{"formula": "amorphous In-Zn oxide (In:Zn = 1:2)", "case": "O atom (bonded to 1 In and 3 Zn; 3.40 Å from the defect) at interstitial H (charge +1; as a hydroxyl; nearest metals Zn at 2.4 Å, Zn at 2.4 Å, Zn at 2.5 Å, Zn at 2.6 Å and In at 2.8 Å)", "xc": "LAK on r²SCAN geometries", "remark": "such values missed their lab check; a learned potential made the glass", "quadrupole coupling C_Q of ¹⁷O [MHz]": 1.43}
{"formula": "a-In–Ga–Zn–O with cation ratio In:Ga:Zn = 2:3:1", "case": "O atom (bonded to 2 In and 1 Ga; 2.94 Å from the defect) at interstitial H (charge -1; as a hydroxyl; nearest metals Ga at 2.1 Å, Ga at 2.3 Å, In at 2.4 Å, Zn at 2.7 Å and Zn at 3.2 Å)", "xc": "HSE06 on r²SCAN geometries", "remark": "such values missed their lab check; a learned potential made the glass; the structure isn't a minimum in HSE06; metals trap two of the electrons, and in HSE06 such forms are almost never as stable as charge +1", "quadrupole coupling C_Q of ¹⁷O [MHz]": 4.78}
{"formula": "amorphous In-Zn oxide (In:Zn = 2:1)", "case": "O atom (neighbours Zn at 2.05 Å (which has 5 O), In at 2.07 Å (5 O), In at 2.20 Å (5 O), In at 2.38 Å (6 O); 3.78 Å from the defect) at an O vacancy (charge 0; the missing O was bonded to 3 In and 1 Zn; nearest metals Zn at 1.8 Å, In at 1.8 Å, In at 2.5 Å, In at 2.7 Å and Zn at 3.8 Å)", "xc": "HSE06 on r²SCAN geometries", "remark": "such values missed their lab check; a learned potential made the glass", "quadrupole coupling C_Q of ¹⁷O [MHz]": 4.60, "field-gradient asymmetry η": 0.52}
{"formula": "a-GaZnO (Ga:Zn = 1:1)", "case": "O atom (bonded to 1 Ga and 3 Zn; 3.42 Å from the defect) at an O vacancy (charge +2; the missing O was bonded to 2 Ga and 1 Zn; nearest metals Ga at 1.7 Å, Ga at 2.0 Å, Zn at 2.3 Å, Ga at 2.6 Å and Ga at 2.7 Å)", "xc": "r2SCAN", "remark": "such values missed their lab check; a learned potential made the glass", "quadrupole coupling C_Q of ¹⁷O [MHz]": -3.22, "field-gradient asymmetry η": 0.77}
{"formula": "a-InGaO (In:Ga = 1:5)", "case": "O atom (bonded to 3 Ga; 2.73 Å from the defect) at an O vacancy (charge +2; the missing O was bonded to 3 Ga; nearest metals Ga at 2.2 Å, Ga at 2.3 Å, Ga at 2.3 Å, Ga at 3.4 Å and In at 3.4 Å)", "xc": "r2SCAN", "remark": "such values missed their lab check; a learned potential made the glass", "quadrupole coupling C_Q of ¹⁷O [MHz]": 5.62, "field-gradient asymmetry η": 0.44}
{"formula": "amorphous Ga-Zn oxide (Ga:Zn = 2:1)", "case": "O atom (bonded to 2 Ga and 1 Zn at 1.80 to 1.91 Å), defect-free, quenched sample 4", "xc": "LAK on r²SCAN geometries", "remark": "such values missed their lab check; a learned potential made the glass", "quadrupole coupling C_Q of ¹⁷O [MHz]": 4.28}
{"formula": "a-InGaO (In:Ga = 2:1)", "case": "O atom (bonded to 2 In and 1 Ga; 3.75 Å from the defect) at interstitial H (charge +1; as a hydroxyl; nearest metals Ga at 2.4 Å, In at 2.6 Å, Ga at 2.7 Å, In at 2.7 Å and Ga at 2.8 Å)", "xc": "HSE06 on r²SCAN geometries", "remark": "such values missed their lab check; a learned potential made the glass", "quadrupole coupling C_Q of ¹⁷O [MHz]": 4.98}
{"formula": "Ga2O3 in the amorphous state", "case": "O atom (bonded to 3 Ga; 3.33 Å from the defect) at an O vacancy holding one H (charge +1; as H on metal; the missing O was bonded to 3 Ga; nearest metals Ga at 1.9 Å, Ga at 2.0 Å, Ga at 2.4 Å, Ga at 2.8 Å and Ga at 3.6 Å)", "xc": "r2SCAN", "remark": "such values missed their lab check; a learned potential made the glass", "quadrupole coupling C_Q of ¹⁷O [MHz]": 6.24, "field-gradient asymmetry η": 0.64}
{"formula": "amorphous In-Ga-Zn oxide (In:Ga:Zn = 3:2:1)", "case": "O atom (bonded to 1 In, 1 Ga and 1 Zn; 3.99 Å from the defect) at interstitial H (charge +1; as a hydroxyl; nearest metals Zn at 2.4 Å, In at 2.5 Å, Zn at 2.5 Å, Ga at 2.6 Å and Zn at 2.7 Å)", "xc": "LAK on r²SCAN geometries", "remark": "such values missed their lab check; a learned potential made the glass", "quadrupole coupling C_Q of ¹⁷O [MHz]": 4.96}
{"formula": "amorphous In-Ga oxide (In:Ga = 3:1)", "case": "O atom (bonded to 2 In and 1 Ga; 3.73 Å from the defect) at interstitial H (charge +1; as a hydroxyl; nearest metals In at 2.7 Å, In at 2.7 Å, In at 2.8 Å, In at 2.9 Å and In at 3.0 Å)", "xc": "LAK on r²SCAN geometries", "remark": "such values missed their lab check; a learned potential made the glass; includes a lasting rearrangement of the glass", "quadrupole coupling C_Q of ¹⁷O [MHz]": 4.84}